r²SCAN run on monoclinic zirconia (P21/c, monoclinic), gallium-aluminum pair (Ga_Zr–Al_Zr), most stable geometry for each charge state (remark: not checked against measurements) finished: lowest principal value of the elastic dipole (positive if it expands the crystal) (charge 0) = -13.2 eV, middle principal value of the elastic dipole (positive if it expands the crystal) (charge 0) = -11.1 eV, highest principal value of the elastic dipole (positive if it expands the crystal) (charge 0) = 1.7 eV